MACE-MPA-0 (machine-learned potential) predicts that a nanosheet of TaWTe<sub>2</sub>S<sub>2</sub> has a mixing enthalpy ΔH<sub>mix</sub> with respect to TaWS<sub>4</sub> and TaWTe<sub>4</sub> in the same 2D structure of 15.32 meV/atom.